With r²SCAN, we obtain for interstitial O in Hf4ReMnIr2 [R-3m] a binding energy Eb of one inserted O atom of 3.06 eV, a volume change on inserting one O atom of 5.4 Å3 and a change in the cell's net magnetic moment due to a single oxygen interstitial of 0.00 μB.